Relaxed structures from a DFT study of interstitial H near the interface of HfO2 on In-terminated InP(001)

They can include metastable forms and reference structures, such as a clean host or a free molecule. Learned potentials proposed many of the starting structures, and made any amorphous part.

A periodic cell (H3Hf40In48O91P40, charge -1), relaxed in r2SCAN:
222
Lattice="11.8136 0 0 0 11.8136 0 -0.8021 0.7051 27.9106" pbc="T T T"
In 9.152 5.573 0.137
O 1.332 1.638 0.217
In 11.709 8.806 0.208
In 5.364 9.37 0.332
In 8.586 0.072 0.642
In 11.531 3.136 0.751
In 2.717 0.146 1.157
P 7.157 4.505 1.492
P 10.03 7.488 1.516
P 4.02 7.592 1.597
P 1.284 4.873 1.687
P 4.309 1.919 1.871
P 1.019 10.368 1.982
P 7.014 10.409 1.991
P 9.971 1.651 2.052
In 5.597 6.066 2.97
In 2.613 3.36 3.224
In 11.452 6.17 3.243
In 5.612 0.191 3.344
In 8.422 3.17 3.33
In 2.65 8.926 3.327
In 11.482 0.193 3.449
In 8.732 8.746 3.444
H 9.942 7.631 4.481
P 1.235 1.735 4.718
P 9.987 4.62 4.713
P 4.173 4.719 4.683
P 6.89 7.484 4.671
P 7.01 1.697 4.839
P 1.148 7.539 4.795
P 4.044 10.543 4.759
P 9.941 10.579 4.804
In 8.517 6.144 6.128
In 2.585 0.202 6.249
In 11.47 3.137 6.174
In 5.537 3.22 6.231
In 2.675 6.111 6.216
In 5.53 9.03 6.181
In 11.396 9.013 6.17
In 8.516 0.232 6.273
P 1.136 4.636 7.644
P 4.072 1.712 7.686
P 10.035 1.666 7.729
P 7.048 4.658 7.706
P 4.086 7.593 7.741
P 9.966 7.56 7.694
P 1.085 10.518 7.687
P 7.055 10.48 7.669
In 8.517 3.147 9.144
In 2.581 3.184 9.148
In 11.476 6.108 9.135
In 5.578 12.004 9.07
In 5.56 6.101 9.206
In 8.532 9.024 9.188
In 2.562 9.066 9.174
In 11.476 11.973 9.227
P 7.051 1.612 10.591
P 10.011 4.615 10.597
P 4.102 10.569 10.562
P 1.133 1.722 10.652
P 3.993 4.673 10.682
P 1.092 7.583 10.669
P 7.063 7.557 10.68
P 10.045 10.426 10.716
In 5.504 3.091 11.972
In 5.56 9.103 12.037
In 2.659 12.055 12.029
In -0.282 3.267 12.128
In 8.556 6.032 12.118
In 8.511 11.911 12.073
In 2.492 6.142 12.232
In 11.452 8.921 12.318
P 9.984 1.692 13.427
P 6.971 4.523 13.442
P 1.299 10.545 13.518
P 4.136 1.653 13.609
P 4.081 7.72 13.556
P 7.008 10.503 13.599
P 0.929 4.781 13.789
P 9.968 7.34 13.753
In 11.351 11.885 14.699
In 8.303 2.908 14.842
In 2.806 3.441 14.756
In 5.608 6.141 14.792
In 8.392 8.9 15.001
In 2.953 9.396 15.103
In 5.746 12.126 15.101
O 10.17 10.208 15.176
O 3.98 5.072 15.596
In 11.02 6.008 15.779
O 7.233 1.492 15.934
O 9.494 4.316 15.875
O 7.085 7.179 15.88
O 4.465 10.62 16.043
H 2.116 8.941 16.534
O -0.39 7.948 16.723
O 2.509 3.084 16.812
O -0.181 11.829 16.76
Hf 10.717 9.868 17.05
O 0.969 5.658 17.133
O 8.622 9.046 17.157
Hf 3.147 5.121 17.441
O 5.07 1.159 17.583
O 7.009 3.624 17.689
Hf 8.941 4.086 17.779
O 3.012 7.125 17.844
O 6.826 11.241 17.786
O 9.116 2.044 17.911
O -0.052 2.831 17.947
O 10.268 5.76 17.901
Hf 7.199 7.403 17.865
Hf 4.845 10.863 17.974
Hf 7.114 1.52 18.149
Hf 3.405 2.021 18.24
Hf 0.99 7.56 18.218
O 4.411 3.854 18.343
O 5.475 6.309 18.345
O 5.833 8.807 18.272
O 0.591 9.554 18.345
O 9.76 11.133 18.321
Hf 10.936 1.083 18.384
O 2.94 11.79 18.425
Hf 0.084 4.559 18.796
O 7.857 5.606 18.925
Hf 8.114 10.179 19.032
O 2.058 4.844 19.207
Hf 6 4.565 19.436
Hf 4.26 7.668 19.421
O 8.513 7.981 19.398
O 3.991 9.777 19.539
O 9.938 4.159 19.597
O 0.466 11.906 19.614
Hf 1.879 10.441 19.68
O 6.301 2.583 19.834
O -0.2 6.849 19.861
O 2.152 8.184 19.942
O 7.733 12.27 19.896
Hf 9.532 6.331 20.004
O 3.1 2.476 20.156
O 10.407 1.493 20.508
O 4.164 5.629 20.489
O 6.808 9.812 20.625
O 9.505 10.131 20.61
O 5.01 12.105 20.65
O 0.323 4.056 20.779
Hf 2.329 4.296 21.168
O 0.554 9.895 21.336
Hf 10.967 11.472 21.256
Hf 6.772 1.404 21.404
O 4.86 8.005 21.38
Hf 4.985 10.221 21.444
Hf 10.252 3.289 21.467
O 6.504 4.992 21.463
O 2.844 11.086 21.498
O 9.318 5.227 21.72
Hf 1.008 7.793 21.713
Hf 3.392 1.255 21.766
O 8.246 2.744 22.021
Hf 8.216 9.901 22.129
O 1.985 2.671 22.312
Hf 5.022 6.129 22.32
O 1.834 5.976 22.351
O 5.023 2.088 22.528
O 8.215 7.982 22.504
O 6.712 11.398 22.596
O 0.448 12.259 22.612
O 9.686 11.212 22.839
O -0.464 7.719 22.919
O 3.931 4.519 23.046
O 2.31 8.757 22.973
Hf 7.872 4.618 23.15
O -0.586 3.375 23.229
Hf 1.641 10.682 23.273
O 4.631 10.19 23.431
O 2.736 0.747 23.759
O 6.529 6.06 23.831
Hf 0.777 2.057 23.92
O 4.039 6.791 24.107
O 6.573 3.28 24.336
O 9.103 5.95 24.301
O 8.044 9.852 24.279
O -0.046 10.018 24.305
Hf 4.626 2.993 24.416
Hf 2.235 5.659 24.401
O 8.984 3.442 24.534
Hf 8.054 7.748 24.489
Hf 6.254 10.901 24.621
O 10.873 0.898 24.745
O 2.223 3.574 24.681
O 0.192 5.889 24.78
O 5.997 8.46 24.769
Hf 3.75 8.792 24.798
Hf 9.89 10.808 24.815
O 5.213 0.902 24.929
Hf -0.106 8.029 24.894
O 2.474 10.36 25.133
Hf 10.441 4.657 25.165
O 7.972 12.089 25.166
O 1.973 7.592 25.254
O 9.809 8.57 25.382
Hf 7.86 2.17 25.622
Hf 5.499 6.527 25.695
O -0.037 3.221 25.823
Hf 3.408 12.08 25.797
O 1.449 1.209 25.93
O 4.968 4.601 25.943
O 4.863 10.437 26.133
O 3.729 2.377 26.402
O 7.354 6.841 26.355
Hf -0.613 1.212 26.648
O 4.174 7.726 26.625
Hf 1.865 3.266 26.677
O 2.233 5.228 26.667
O 10.64 11.089 26.772
O 9.45 2.09 26.911
O 0.241 8.209 27.032
O 9.818 5.037 27.099
O 6.721 2.235 27.297
In 2.03 7.169 27.498
H 8.446 11.233 27.695
In 5.123 3.47 27.822
O 3.161 11.616 27.775

A periodic cell (H3Hf40In48O91P40, charge -1), relaxed in r2SCAN:
222
Lattice="11.8136 0 0 0 11.8136 0 -0.8021 0.7051 27.9106" pbc="T T T"
In 9.174 5.457 0.115
O 1.328 1.647 0.21
In 11.43 8.651 0.185
In 5.293 9.339 0.303
H 9.558 10.434 0.267
In 8.808 0.186 0.599
In 11.576 3.142 0.755
In 2.711 0.154 1.205
P 7.102 4.48 1.482
P 3.998 7.592 1.617
P 1.328 4.882 1.694
P 6.923 10.656 1.79
P 4.284 1.974 1.854
P 0.962 10.385 1.895
P 9.662 7.197 1.96
P 10.035 1.734 2.152
H 8.732 6.37 2.734
In 5.619 6.081 2.975
In 8.44 9.143 3.176
In 5.546 0.273 3.345
In 8.404 3.228 3.34
In 2.636 3.374 3.258
In 11.547 6.059 3.279
In 2.579 8.992 3.274
In 11.551 0.17 3.454
P 7.004 7.551 4.624
P 4.185 4.76 4.711
P 4.05 10.532 4.747
P 7.026 1.701 4.841
P 1.241 1.759 4.755
P 9.982 4.642 4.78
P 1.125 7.571 4.799
P 9.952 10.51 4.764
In 2.621 0.219 6.243
In 8.534 0.193 6.247
In 11.469 3.142 6.214
In 5.543 3.225 6.23
In 2.659 6.137 6.226
In 8.485 6.142 6.185
In 5.566 9.026 6.157
In 11.446 9.061 6.231
P 10.027 1.644 7.727
P 4.088 1.725 7.699
P 1.138 4.654 7.663
P 7.034 4.665 7.726
P 4.099 7.613 7.728
P 9.975 7.581 7.692
P 7.059 10.484 7.67
P 1.113 10.557 7.707
In 8.528 3.144 9.143
In 11.479 6.123 9.147
In 5.591 12.013 9.074
In 2.589 3.198 9.153
In 5.548 6.122 9.218
In 8.534 9.04 9.193
In 2.582 9.072 9.181
In 11.473 11.987 9.248
P 7.06 1.622 10.598
P 10.014 4.621 10.597
P 4.113 10.581 10.568
P 1.14 1.734 10.657
P 3.997 4.682 10.692
P 1.1 7.598 10.673
P 7.069 7.567 10.682
P 10.05 10.43 10.727
In 5.51 3.099 11.979
In 5.568 9.113 12.045
In 2.666 12.063 12.034
In -0.277 3.277 12.132
In 8.558 6.037 12.121
In 8.516 11.919 12.083
In 2.495 6.151 12.24
In -0.355 8.929 12.331
P 9.992 1.7 13.43
P 6.975 4.53 13.447
P 1.307 10.554 13.521
P 4.143 1.659 13.613
P 4.088 7.727 13.559
P 7.013 10.512 13.607
P 0.933 4.79 13.793
P 9.974 7.343 13.753
In 11.358 11.892 14.703
In 8.308 2.913 14.846
In 2.808 3.445 14.757
In 5.611 6.146 14.799
In 8.398 8.904 15.004
In 2.958 9.4 15.107
In 5.747 12.132 15.115
O 10.18 10.21 15.172
O 3.983 5.074 15.595
In 11.02 6.011 15.785
O 7.242 1.494 15.935
O 9.498 4.32 15.878
O 7.092 7.182 15.88
O 4.47 10.62 16.047
H 2.116 8.94 16.531
O -0.385 7.949 16.721
O 2.513 3.083 16.811
O -0.17 11.831 16.761
Hf 10.725 9.87 17.049
O 0.972 5.657 17.134
O 8.63 9.046 17.156
Hf 3.15 5.119 17.443
O 5.076 1.16 17.576
O 7.013 3.626 17.689
Hf 8.945 4.089 17.782
O 3.017 7.124 17.838
O 6.832 11.243 17.784
O 9.121 2.047 17.913
O -0.047 2.835 17.949
O 10.268 5.763 17.903
Hf 7.205 7.401 17.868
Hf 4.851 10.862 17.98
Hf 7.121 1.521 18.15
Hf 3.41 2.019 18.239
Hf 0.996 7.559 18.218
O 4.415 3.852 18.342
O 5.481 6.306 18.341
O 5.84 8.806 18.272
O 0.597 9.552 18.342
O 9.764 11.138 18.314
Hf 10.943 1.085 18.386
O 2.948 11.788 18.426
Hf 0.087 4.562 18.799
O 7.86 5.605 18.934
Hf 8.121 10.18 19.029
O 2.062 4.849 19.21
Hf 6.002 4.564 19.44
Hf 4.265 7.665 19.419
O 8.516 7.981 19.396
O 3.995 9.772 19.539
O 9.943 4.159 19.599
O 0.473 11.905 19.611
Hf 1.883 10.436 19.681
O 6.307 2.581 19.834
O -0.197 6.844 19.859
O 2.157 8.18 19.937
O 7.74 12.268 19.895
Hf 9.533 6.333 20.015
O 3.104 2.474 20.154
O 10.415 1.493 20.504
O 4.178 5.625 20.486
O 6.813 9.816 20.622
O 9.517 10.126 20.601
O 5.016 12.1 20.646
O 0.328 4.056 20.782
Hf 2.335 4.295 21.171
O 0.559 9.891 21.331
Hf 10.973 11.47 21.257
Hf 6.775 1.395 21.405
O 4.871 8.001 21.376
Hf 4.989 10.216 21.444
Hf 10.256 3.286 21.465
O 6.51 4.982 21.469
O 2.852 11.081 21.497
O 9.317 5.215 21.721
Hf 1.009 7.785 21.714
Hf 3.392 1.252 21.763
O 8.254 2.731 22.026
Hf 8.226 9.898 22.12
O 1.987 2.67 22.311
O 1.855 5.975 22.35
Hf 5.032 6.127 22.322
O 5.023 2.082 22.524
O 8.232 7.971 22.485
O 6.718 11.397 22.605
O 0.459 12.256 22.609
O 9.677 11.234 22.824
O -0.463 7.694 22.908
O 3.937 4.518 23.045
O 2.314 8.751 22.97
O -0.587 3.386 23.236
Hf 7.873 4.601 23.158
Hf 1.647 10.674 23.271
O 4.635 10.174 23.428
O 2.749 0.751 23.759
O 6.541 6.06 23.831
Hf 0.783 2.049 23.926
O 4.061 6.795 24.108
O 6.57 3.268 24.325
O 9.113 5.925 24.292
O 8.059 9.838 24.253
O -0.041 9.995 24.276
Hf 4.618 2.986 24.411
Hf 2.26 5.654 24.404
Hf 8.071 7.732 24.472
O 8.983 3.412 24.552
Hf 6.263 10.867 24.626
O 10.877 0.901 24.732
O 2.237 3.568 24.682
O 0.222 5.875 24.753
O 6.021 8.467 24.783
Hf 3.749 8.789 24.802
Hf 9.911 10.793 24.804
O 5.236 0.893 24.939
Hf -0.096 8.01 24.903
Hf 10.479 4.625 25.111
O 2.473 10.358 25.13
O 1.992 7.589 25.252
O 7.961 12.02 25.264
O 9.81 8.553 25.366
Hf 7.839 2.136 25.599
Hf 5.517 6.535 25.704
O -0.03 3.19 25.81
Hf 3.417 12.076 25.799
O 1.459 1.197 25.922
O 4.961 4.608 25.922
O 4.849 10.422 26.127
O 3.741 2.373 26.401
O 7.383 6.829 26.356
Hf -0.589 1.154 26.647
O 4.188 7.731 26.633
Hf 1.867 3.254 26.679
O 2.219 5.217 26.683
O 10.665 11.057 26.709
O 9.423 1.979 26.942
O 0.183 8.114 27.008
O 9.879 4.983 27.065
O 6.765 2.279 27.291
In 1.992 7.169 27.502
In 5.128 3.468 27.806
O 3.148 11.638 27.775

A periodic cell (H3Hf40In48O91P40, net moment 1 μB), relaxed in r2SCAN:
222
Lattice="11.8136 0 0 0 11.8136 0 -0.8021 0.7051 27.9106" pbc="T T T"
In 9.163 5.481 0.095
O 1.325 1.619 0.214
In 11.565 8.827 0.213
In 5.273 9.255 0.234
H 9.734 10.38 0.464
In 8.851 0.157 0.581
In 11.588 3.147 0.757
In 2.712 0.116 1.144
P 7.143 4.479 1.483
P 4.006 7.556 1.627
P 1.358 4.864 1.689
P 6.947 10.595 1.694
P 4.287 1.922 1.829
P 9.784 7.237 1.902
P 1.013 10.347 1.982
P 10.052 1.724 2.139
H 8.86 6.424 2.671
In 5.65 6.071 2.981
In 2.67 3.342 3.247
In 8.438 9.137 3.158
In 5.601 0.233 3.288
In 8.431 3.214 3.345
In 11.605 6.035 3.299
In 2.649 8.936 3.327
In 11.53 0.167 3.47
P 7.036 7.543 4.615
P 1.267 1.731 4.737
P 4.219 4.732 4.695
P 4.106 10.525 4.73
P 7.048 1.668 4.813
P 10.015 4.631 4.771
P 1.158 7.545 4.824
P 9.961 10.47 4.755
In 2.657 0.202 6.232
In 8.549 0.169 6.242
In 11.498 3.12 6.21
In 5.573 3.192 6.22
In 2.697 6.101 6.236
In 8.516 6.128 6.188
In 5.596 9.012 6.165
In 11.469 9.042 6.241
P 10.048 1.624 7.709
P 4.112 1.708 7.691
P 1.163 4.628 7.658
P 7.059 4.644 7.707
P 4.127 7.594 7.722
P 9.997 7.566 7.693
P 1.143 10.545 7.692
P 7.081 10.469 7.672
In 8.551 3.127 9.135
In 11.503 6.103 9.145
In 5.61 11.998 9.077
In 2.613 3.177 9.156
In 5.577 6.102 9.213
In 8.555 9.025 9.199
In 2.603 9.056 9.175
In 11.497 11.972 9.24
P 7.079 1.612 10.59
P 10.031 4.606 10.589
P 4.128 10.568 10.562
P 1.155 1.72 10.651
P 4.018 4.671 10.683
P 1.118 7.585 10.664
P 7.087 7.552 10.678
P 10.071 10.422 10.719
In 5.529 3.089 11.975
In 5.581 9.098 12.04
In 2.679 12.051 12.032
In -0.259 3.266 12.13
In 8.573 6.02 12.119
In 8.537 11.912 12.078
In 2.512 6.14 12.234
In -0.339 8.917 12.326
P 10.004 1.696 13.431
P 6.987 4.522 13.447
P 1.315 10.545 13.516
P 4.154 1.654 13.604
P 4.099 7.719 13.555
P 7.028 10.502 13.594
P 9.983 7.335 13.749
P 0.946 4.786 13.785
In 11.367 11.883 14.7
In 8.32 2.908 14.849
In 2.821 3.443 14.751
In 5.616 6.136 14.799
In 8.403 8.894 15
In 2.963 9.393 15.101
In 5.761 12.122 15.094
O 10.184 10.203 15.17
O 3.983 5.077 15.603
In 11.012 6.012 15.79
O 7.233 1.499 15.935
O 9.496 4.326 15.889
O 7.093 7.175 15.884
O 4.469 10.631 16.034
H 2.125 8.95 16.534
O -0.397 7.949 16.73
O 2.502 3.089 16.805
O -0.18 11.836 16.762
Hf 10.716 9.874 17.048
O 0.95 5.656 17.138
O 8.62 9.053 17.155
Hf 3.126 5.122 17.438
O 5.061 1.169 17.591
O 6.993 3.636 17.691
Hf 8.925 4.101 17.788
O 2.995 7.128 17.846
O 6.818 11.251 17.778
O 9.109 2.06 17.912
O 10.253 5.774 17.924
Hf 7.187 7.408 17.869
O -0.045 2.836 17.962
Hf 4.837 10.869 17.966
Hf 7.105 1.531 18.144
Hf 3.39 2.025 18.238
Hf 0.975 7.558 18.231
O 5.82 8.815 18.263
O 0.587 9.554 18.345
O 9.749 11.147 18.307
Hf 10.929 1.091 18.38
O 4.39 3.864 18.353
O 5.464 6.317 18.355
O 2.93 11.793 18.424
Hf 0.066 4.564 18.808
O 7.84 5.612 18.944
Hf 8.108 10.189 19.014
O 2.038 4.87 19.218
Hf 5.981 4.571 19.444
Hf 4.245 7.673 19.419
O 8.499 7.99 19.396
O 3.982 9.781 19.536
O 9.922 4.16 19.608
O 0.454 11.907 19.613
Hf 1.869 10.443 19.677
O 6.298 2.592 19.839
O -0.218 6.863 19.885
O 7.726 12.277 19.892
Hf 9.509 6.343 20.021
O 2.141 8.187 19.952
O 3.075 2.485 20.153
O 10.399 1.503 20.51
O 4.152 5.633 20.503
O 6.799 9.823 20.614
O 9.51 10.135 20.593
O 5 12.114 20.652
O 0.308 4.064 20.795
Hf 2.317 4.312 21.172
O 0.544 9.899 21.343
Hf 10.959 11.482 21.25
Hf 6.763 1.401 21.398
O 4.853 8.012 21.381
Hf 4.974 10.225 21.433
Hf 10.238 3.297 21.47
O 6.487 4.995 21.482
O 2.835 11.088 21.496
O 9.295 5.218 21.731
Hf 0.977 7.793 21.717
Hf 3.378 1.261 21.754
O 8.237 2.737 22.047
Hf 8.215 9.894 22.1
O 1.976 2.686 22.319
Hf 5.012 6.144 22.328
O 1.824 5.986 22.367
O 5.004 2.1 22.522
O 8.226 7.967 22.472
O 6.709 11.399 22.6
O 0.449 12.271 22.609
O 9.661 11.242 22.82
O -0.486 7.709 22.935
O 2.281 8.748 22.995
O 3.916 4.539 23.063
Hf 7.849 4.606 23.161
O -0.614 3.41 23.262
Hf 1.632 10.685 23.262
O 4.606 10.187 23.417
O 2.751 0.767 23.756
O 6.521 6.077 23.842
Hf 0.77 2.064 23.915
O 4.03 6.813 24.129
O 8.055 9.838 24.229
O 6.537 3.287 24.323
O 9.091 5.931 24.3
O -0.061 10.012 24.278
Hf 4.592 3.002 24.393
Hf 2.227 5.675 24.416
Hf 8.055 7.741 24.459
O 8.942 3.416 24.595
Hf 6.256 10.856 24.605
O 10.848 0.925 24.719
O 2.2 3.593 24.688
O 0.194 5.9 24.786
O 6.012 8.489 24.765
Hf 3.724 8.812 24.795
Hf 9.887 10.807 24.786
O 5.257 0.907 24.94
Hf -0.121 8.036 24.907
Hf 10.452 4.633 25.111
O 2.449 10.377 25.125
O 1.959 7.612 25.312
O 7.953 11.991 25.298
O 9.791 8.572 25.381
Hf 7.771 2.12 25.587
Hf 5.497 6.557 25.707
O -0.062 3.214 25.848
Hf 3.419 12.088 25.775
O 1.443 1.216 25.905
O 4.952 4.631 25.945
O 4.83 10.431 26.09
O 3.726 2.379 26.385
O 7.361 6.864 26.36
Hf -0.612 1.195 26.622
O 4.197 7.791 26.649
Hf 1.859 3.262 26.679
O 2.21 5.226 26.696
O 10.695 11.078 26.699
O 9.37 1.933 26.947
O 9.856 4.989 27.089
O 0.137 8.169 27.075
O 6.75 2.268 27.302
In 1.954 7.166 27.526
O 3.139 11.591 27.744
In 5.125 3.472 27.8

A periodic cell (H3Hf40In48O91P40, net moment 1 μB), relaxed in r2SCAN:
222
Lattice="11.8136 0 0 0 11.8136 0 -0.8021 0.7051 27.9106" pbc="T T T"
In 9.159 5.369 0.053
O 1.321 1.619 0.203
In 11.796 8.832 0.207
In 5.289 9.361 0.308
H 9.54 10.444 0.28
In 8.782 0.189 0.596
In 11.607 3.146 0.762
In 2.709 0.154 1.158
P 10.321 7.161 1.387
P 7.144 4.507 1.495
P 4.025 7.593 1.627
P 1.374 4.865 1.689
P 4.266 1.97 1.845
P 6.861 10.732 1.798
H 9.229 7.972 1.968
P 1.016 10.383 2.013
P 10.027 1.745 2.129
In 5.648 6.12 3.005
In 2.651 3.369 3.267
In 11.609 6.015 3.296
In 2.651 8.947 3.349
In 8.295 9.28 3.312
In 5.523 0.318 3.381
In 8.413 3.23 3.355
In 11.47 0.192 3.494
P 1.23 1.756 4.745
P 4.199 4.769 4.706
P 6.975 7.576 4.689
P 9.969 4.689 4.764
P 1.117 7.573 4.822
P 9.928 10.54 4.844
P 4.055 10.556 4.781
P 7.028 1.726 4.863
In 11.466 3.168 6.209
In 2.666 6.137 6.244
In 8.483 6.17 6.224
In 5.535 9.042 6.229
In 2.601 0.236 6.269
In 8.524 0.239 6.315
In 5.545 3.248 6.254
In 11.445 9.075 6.273
P 4.082 1.741 7.706
P 1.138 4.659 7.665
P 7.031 4.686 7.745
P 9.975 7.595 7.719
P 7.05 10.504 7.7
P 1.107 10.574 7.732
P 10.031 1.698 7.751
P 4.069 7.617 7.768
In 5.576 12.03 9.1
In 2.582 3.205 9.17
In 8.519 3.172 9.175
In 5.539 6.134 9.245
In 11.48 6.126 9.164
In 2.561 9.084 9.217
In 8.526 9.055 9.22
In 11.462 12.011 9.266
P 7.052 1.636 10.61
P 10.01 4.64 10.616
P 4.101 10.592 10.583
P 1.134 1.747 10.672
P 3.986 4.69 10.706
P 1.083 7.605 10.694
P 7.06 7.58 10.698
P 10.044 10.448 10.738
In 5.499 3.107 11.992
In -0.287 3.287 12.146
In 8.548 6.05 12.137
In 5.557 9.124 12.06
In 8.505 11.93 12.096
In 2.654 12.07 12.05
In 2.484 6.16 12.254
In 11.442 8.938 12.348
P 9.984 1.708 13.438
P 6.967 4.538 13.454
P 1.294 10.558 13.531
P 4.133 1.664 13.62
P 4.078 7.733 13.566
P 7.002 10.522 13.616
P 0.921 4.798 13.802
P 9.961 7.352 13.766
In 11.346 11.898 14.71
In 8.298 2.919 14.849
In 2.795 3.447 14.755
In 5.599 6.151 14.803
In 8.382 8.911 15.009
In 2.942 9.4 15.113
In 5.734 12.139 15.121
O 10.168 10.215 15.178
O 3.971 5.075 15.595
In 11.011 6.008 15.785
O 7.237 1.495 15.937
O 9.491 4.325 15.884
O 7.082 7.185 15.883
O 4.459 10.616 16.046
H 2.106 8.938 16.541
O -0.395 7.945 16.724
O 2.5 3.08 16.809
O -0.177 11.828 16.767
Hf 10.715 9.866 17.05
O 0.96 5.653 17.137
O 8.622 9.046 17.163
Hf 3.138 5.114 17.437
O 5.067 1.153 17.568
O 7.006 3.62 17.69
Hf 8.938 4.084 17.785
O 3.007 7.118 17.839
O 6.823 11.237 17.783
O 9.114 2.042 17.915
O -0.058 2.831 17.949
O 10.262 5.762 17.918
Hf 7.196 7.396 17.868
Hf 4.844 10.854 17.975
Hf 7.114 1.515 18.144
Hf 3.402 2.014 18.229
Hf 0.985 7.555 18.216
O 4.406 3.846 18.336
O 5.473 6.301 18.343
O 5.829 8.801 18.271
O 0.585 9.548 18.347
O 9.759 11.132 18.322
Hf 10.935 1.08 18.385
O 2.94 11.784 18.427
Hf 0.077 4.556 18.8
O 7.852 5.598 18.934
Hf 8.114 10.175 19.025
O 2.051 4.84 19.208
Hf 5.995 4.551 19.429
Hf 4.257 7.659 19.412
O 8.508 7.974 19.4
O 3.988 9.767 19.538
O 9.933 4.149 19.603
O 0.465 11.901 19.619
Hf 1.875 10.434 19.673
O 6.297 2.569 19.832
O -0.202 6.846 19.872
O 2.15 8.177 19.937
O 7.735 12.258 19.894
Hf 9.523 6.328 20.013
O 3.098 2.468 20.148
O 10.402 1.483 20.511
O 4.163 5.615 20.485
O 6.806 9.805 20.623
O 9.509 10.116 20.605
O 5.011 12.089 20.646
O 0.319 4.044 20.785
Hf 2.329 4.283 21.16
O 0.55 9.883 21.336
Hf 10.962 11.46 21.25
Hf 6.77 1.381 21.396
O 4.865 7.992 21.374
Hf 4.981 10.204 21.437
Hf 10.248 3.279 21.461
O 6.501 4.972 21.464
O 2.842 11.075 21.494
Hf 3.387 1.241 21.748
O 9.31 5.206 21.726
Hf 0.997 7.778 21.697
O 8.242 2.723 22.023
Hf 8.218 9.876 22.117
O 1.98 2.657 22.308
O 1.836 5.967 22.343
Hf 5.024 6.118 22.307
O 5.013 2.073 22.522
O 8.226 7.951 22.489
O 6.719 11.382 22.609
O 0.446 12.245 22.612
O 9.676 11.203 22.834
O -0.467 7.696 22.915
O 3.921 4.511 23.042
O 2.31 8.741 22.961
Hf 7.857 4.588 23.143
O -0.595 3.382 23.247
Hf 1.638 10.662 23.258
O 4.624 10.171 23.424
O 2.747 0.741 23.753
O 6.531 6.054 23.827
Hf 0.783 2.033 23.913
O 4.052 6.784 24.095
O 6.547 3.269 24.318
O 9.099 5.907 24.299
O 8.058 9.815 24.257
O -0.049 9.991 24.286
Hf 4.603 2.97 24.395
Hf 2.247 5.643 24.375
O 8.96 3.386 24.542
Hf 8.068 7.714 24.473
Hf 6.259 10.846 24.623
O 10.851 0.884 24.73
O 2.227 3.558 24.676
O 0.207 5.867 24.765
O 6.008 8.465 24.783
Hf 3.74 8.781 24.777
Hf 9.896 10.771 24.8
O 5.24 0.885 24.937
Hf -0.098 8.002 24.885
Hf 10.471 4.595 25.077
O 2.465 10.343 25.118
O 1.985 7.566 25.229
O 7.954 11.996 25.269
O 9.818 8.532 25.377
Hf 7.805 2.118 25.58
Hf 5.499 6.517 25.683
O -0.039 3.177 25.813
Hf 3.408 12.064 25.776
O 1.445 1.187 25.906
O 4.955 4.598 25.937
O 4.84 10.419 26.131
O 7.356 6.814 26.35
O 3.73 2.356 26.398
Hf -0.619 1.186 26.624
O 4.165 7.714 26.625
Hf 1.868 3.248 26.664
O 2.22 5.206 26.683
O 10.674 11.056 26.743
O 9.386 1.954 26.933
O 9.866 4.904 27.05
O 0.304 8.224 27.019
O 6.752 2.283 27.287
In 2.08 7.168 27.469
O 3.095 11.602 27.75
In 5.118 3.465 27.805
